Simulation summary

aqueous cleavage of the Si-N bond of Si(NH2)2(OH)-NHSiH3 (a cluster model of silicon nitride) by NH2OH (by its O), microsolvated by 3 extra waters, 1 mol/L etchant, associative route
functional: PBE0-D3(BJ)/SMD//B3LYP-D4
remark: this method missed its lab check; probably overstates the barrier, as another protonated group would leave first; ωB97M-V's Si-N barriers are far below those from measured etch rates
Gibbs free energy barrier at 25 °C (largest rise from the reactants or any preceding minimum): 57.0 kJ/mol
log10 of the Eyring rate constant per bond (s⁻¹) at 25 °C and 1 M etchant: 2.8